DFT results

RbHf6O2C3N6F15 in P-6m2, #187; r²SCANh; total magnetic moment per atom: 0.00 μB per atom
Ga2Nb4C in Fd-3m, #227, (110) slab; r2SCAN; surface energy σ: 2.37 J/m²
NbZr6Y5N12 in P4/mmm, #123; PBEsol; G: 145 GPa; Young modulus: 356 GPa
PZT 75/25 in Pm, #6; r²SCANh; optical dielectric constant: 5.32; min. optical phonon freq. (Γ point): 30 cm⁻¹; highest optical phonon frequency for q → 0 including the nonanalytic term: 785 cm⁻¹
Ga5As5H5I2BrCl2 in Pmn21, #31; HSE06+D3; average volume per atom: 22.2 A^3/atom
Tc3O8 in Cmmm; r2SCAN; average volume per atom: 12.8 A^3/atom
Mg2Cu3Si in P63/mmc; r2SCAN; total magnetic moment per atom: 0.00 μB per atom
BaLi2SiTe4 in I-42m, #121; r²SCAN+rVV10; G: 16 GPa; Young modulus: 40 GPa